crystal, system, method, remark, isotropic part of the ²⁵Mg hyperfine tensor [MHz], axial component b of the ²⁵Mg hyperfine tensor (A∥ = A_iso + 2b) [MHz]
MgO, "Re_Mg, charge +2, spin 3/2, about Oh symmetry, nucleus: Mg with 6 O at 2.05 to 2.15 Å, 3.04 Å from the atom with the most spin, mean of 12 alike", HSE06, the isotropic part lacks core polarization, -0.52, -0.16